First-principles data

crystal & case & functional & remark & ¹⁷O quadrupole coupling constant (C_Q) [MHz] \\
\hline
amorphous In-Ga-Zn-O (In:Ga:Zn = 3:1:1) & O atom (bonded to 3 In; 2.90 Å from the defect) (the lower in coupling of 2 such) at interstitial H (charge -1; as H on metal; nearest metals In at 1.8 Å, In at 2.2 Å, In at 2.8 Å, Ga at 3.6 Å and In at 3.6 Å) & LAK on r2SCAN geometries & such values missed their lab check; a learned potential made the glass; the structure isn't a minimum in HSE06; usually not the lowest form at this charge; includes a lasting rearrangement of the glass & 3.94 \\